When Nb4N3 (tetragonal, I4/mmm) is measured, the band gap is 0 eV (a metal, no gap). When orthorhombic Nb4N3 (Fmmm, No. 69) is calculated with PW91, the calculated energy gap is 0.00 eV.

When rhombohedral ordered Al0.75In0.25Sb0.75As0.25 (R3m, No. 160) is calculated with PBEsol (remark: doubtful), the average high-frequency dielectric constant is 13.47 and the directionally averaged long-wavelength refractive index is 3.671.